Computed values

[ωB97M-V//r2SCAN+rVV10 with a CCSD(T) cluster correction] amorphous SiO2 with 4.1 OH per nm², reaction O-H* + O-SiH(NMe2)2* → (O)2SiH(NMe2)* + HNMe2 (later ligand exchange; following O-H* + SiH(NMe2)3 → O-SiH(NMe2)2* + HNMe2; the grafted Si is bonded to one O of the surface), 1.45 nm² cell (remark: r2SCAN+rVV10 missed its lab check on barriers; one patch of a glass that a learned potential made): activation barrier = 0.58 eV, reverse barrier (from the adsorbed products) = 0.76 eV
[r2SCAN+rVV10] MgSiO3 in the amorphous state, reaction Si-O + HF → Si-F + H-O of one molecule with one Si-O bond, at one 1.62 Å bond picked as typical, with the attacked Si bonded to 4 O, and the leaving O to 1 Si and 2 Mg at angles of 98° and 130° to the bond, with the molecule beside it, before it reacts (remark: a learned potential made the glass; other bonds change too): Bader charge of the attacked Si = 3.23 e, Bader charge of the leaving O = -1.62 e, Bader charge of the molecule's F = -0.82 e, Bader charge of the transferred H = 0.70 e
[r2SCAN] 4H-SiC, magnesium interstitial defect (Mg_i), 4H, q = +2: distance from Mg to C (the 3 nearest C) = 2.02 Å, stretching force constant between Mg and C (the 3 nearest C) = 8.2 eV/Å², distance from Mg to Si (the 3 nearest Si) = 2.24 Å, stretching force constant between Mg and Si (the 3 nearest Si) = 12.4 eV/Å², distance from Mg to C (the 4th to 6th nearest C) = 2.38 Å, stretching force constant between Mg and C (the 4th to 6th nearest C) = 0.0 eV/Å²
[LDA] polar orthorhombic (Pca21) Hf0.5Zr0.5O2, (001) epitaxial film, +2% biaxial strain, alloy modeled by one Hf16Zr16O64 SQS (remark: not checked against measurements): mean static permittivity (at fixed strain) = 24.9, static permittivity normal to the film (at fixed strain) = 24.6, mean optical permittivity = 5.34, static permittivity along the long axis a (at fixed strain) = 21.6, static permittivity along b (at fixed strain) = 28.4, static permittivity along the polar axis c (at fixed strain) = 24.6
[HISS] V_O–N complex near the a-Al2O3/a-InGa3Zn2O8 interface, within non-crystalline InGa3Zn2O8, 1.1 Å from interface no. 1 (remark: one site in one model; a lower structure may be missing; includes a wider rearrangement of the stack; not checked against measurements): binding energy (positive if bound) relative to a free N atom (charge +2 before and after) = 2.23 eV
[HSE06 ΔSCF on r2SCAN geometries] zircon (ZrSiO4), fluorine substitutional on oxygen (F_O), charge +1, atom: Si with 3 O at 1.59 Å and 1 F at 1.68 Å, 1.7 Å from the defect (remark: such values missed their lab check; the frozen core may make Si's shifts 10 to 20% too large): core-level Si 2p binding-energy shift (relative to the perfect crystal) = 1.29 eV
[HSE06 on r2SCAN geometries] amorphous InGaZnO4 (cooled at 270 K/ps), O atom (bonded to 1 In, 1 Ga and 1 Zn; 2.75 Å from the defect) at an O vacancy holding one H (charge -1; as H on metal; the missing O was bonded to 1 In, 1 Ga and 2 Zn; nearest metals Zn at 1.7 Å, Zn at 1.8 Å, Ga at 1.8 Å, In at 2.6 Å and Zn at 3.3 Å) (remark: such values missed their lab check; a learned potential made the glass; it may ionize in a larger cell; metals trap two of the electrons, and in HSE06 such forms are almost never as stable as charge +1; the sign means little, as η is near 1): quadrupole coupling C_Q of ¹⁷O = 4.24 MHz
[scalar-relativistic Hartree-Fock] pair of neutral Cl and Co atoms in vacuum, lowest electronic state obtained, classical binary collision, repulsive part of the potential only, energy in the centre-of-mass frame (remark: not checked against measurements): momentum-transfer cross section (at 100 eV) = 3.07 Å², momentum-transfer cross section (at 300 eV) = 1.79 Å², momentum-transfer cross section (at 1000 eV) = 0.937 Å², momentum-transfer cross section (at 3000 eV) = 0.442 Å²
[rev-vdW-DF2] reaction Ru(Me-amd)* + H* → Ru* + HMe-amd* on Ru(10-15), HMe-amd: N,N'-dimethylacetamidine, Me-amd: N,N'-dimethylacetamidinate (remark: this method missed its lab check; the saddle is only one stage's, and another may be higher; DFT didn't follow the whole path): activation barrier from the separately adsorbed reactants = 1.61 eV
[r2SCAN] GaAs (space group F-43m), substitutional O on the As site at the Ga-core 90° Shockley partial, Burgers vector 1/6⟨112⟩, line along ⟨110⟩, glide plane (111), core structure: glide set, with the double-period reconstruction, one defect per 16.0 Å of line (remark: this method missed its lab check in Si; includes the potential of a charged line, which depends on the cell): binding energy to the dislocation (positive if they attract, charge +1) = 1.19 eV, binding energy to the dislocation (positive if they attract, charge -1) = 1.11 eV
[HSE06 ΔSCF on r2SCAN+rVV10 geometries] a-Si3N4 with 4.3 NH2/nm² and 4.3 NH/nm², Ga atom (bonded to 3 C, and to N of the surface) of intact adsorbed GaEt3, coverage 0.86 × 10¹⁴ cm⁻² (remark: its lab check passed, but had no case like this; one small patch, and a learned potential made the glass; the surface is metastable, as it has a lower form; its calibration, in a metal, may not carry over): core-level Ga 2p3/2 binding energy (from the vacuum level of the adsorbate-free surface, calibrated to one measured line) = 1120.04 eV
[rev-vdW-DF2] elementary step SiI3N(C(CH3)(NCH3))(CH3)* → SiI3* + Me-amd* over Si-terminated IrSi(011) in the b < a < c setting, Me-amd: N,N'-dimethylacetamidinate (remark: this method missed its lab check; a lower, chelated state may have been missed; the path may rise further; a lower path, on which other bonds change too, may exist; only an estimate, as no saddle converged; further bonds break past the saddle): activation barrier from the adsorbed reactant = 0.55 eV
[r2SCAN+rVV10] otherwise H-covered Si(001)-2×1, with its top layer of Ge, band of the rock of BH2 bonded to two Ge (mixed with the twist of BH2 bonded to two Ge; one mode per cell) at the reacting site after the step B2H6(g) → BH3* + BH3(g) (at the two atoms of one dimer (bare Ge and bare Ge)), slab model with a cell area of 2.4 nm² (remark: not checked against measurements; this method's intensities are noisy on Si and Ge, and weak ones by twofold or more; the product may have lower forms): infrared intensity (per cell, field normal to the surface) = 0.0 km/mol
[ωB97M-V//r2SCAN+rVV10] (0001)-oriented GaN with an otherwise H-terminated surface and one Al in place of the nearest top atom of the same kind that is not bound to the reacting site, reaction NH2* + H* → NH3(g) (recombinative desorption) at two neighbouring top atoms (Ga-NH2 and Ga-H), H coverage of 3/4 monolayer, surface supercell of 1.05 nm² (remark: not checked against measurements; the surface rearranged as it relaxed): reaction energy (to the separated products) = 3.12 eV, reaction energy (to the adsorbed products, before desorption) = 1.17 eV, desorption energy of the gaseous product = 1.95 eV
[transition-state theory on rev-vdW-DF2//r2SCAN+rVV10 (no better than guessing on published processes)] bare Mo(110) versus amorphous SiO2 with 4.1 Si-CH3 per nm², initial uptake of MoCl5 after the inhibitor aniline (100 Pa; a layer with a one-molecule gap in each cell wherever it stays), precursor pressure at the surface 10 Pa (remark: this method missed its lab check on sticking probabilities; first steps on ideal surfaces, not a film's selectivity; one patch of a glass that a learned potential made; the limits are for a further step that takes 1 s or no time; the slab may have a lower form; this approach missed its lab check on selectivity; uptake on Mo(110) may be too high; uptake on methylated SiO2 is rough): lower limit of log10 of the uptake rate on Mo(110) over that on methylated SiO2 (250 °C) = 18.9, lower limit of log10 of the uptake rate on Mo(110) over that on methylated SiO2 (400 °C) = 15.8, lower limit of log10 of the uptake rate on Mo(110) over that on methylated SiO2 (550 °C) = 13.8, upper limit of log10 of the uptake rate on Mo(110) over that on methylated SiO2 (250 °C) = 22.2, upper limit of log10 of the uptake rate on Mo(110) over that on methylated SiO2 (400 °C) = 18.4, upper limit of log10 of the uptake rate on Mo(110) over that on methylated SiO2 (550 °C) = 16.0
[harmonic transition-state theory on r2SCAN+rVV10//rev-vdW-DF2] surface reaction Al(CH2CHCH2)(CH3)2_ads → Al(CH2CHCH2)(CH3)_ads + CH3_ads at the Al/Ni-terminated (110) surface of NiAl (remark: the same calculation in rev-vdW-DF2 missed its lab check on barriers): log10 of the forward rate constant in s⁻¹ (200 °C) = 8.5, log10 of the forward rate constant in s⁻¹ (300 °C) = 9.2, log10 of the forward rate constant in s⁻¹ (400 °C) = 9.7, log10 of the backward rate constant in s⁻¹ (300 °C, per site at unit coverages) = 9.3, log10 of the reaction probability per collision from the gas (300 °C) = 0.0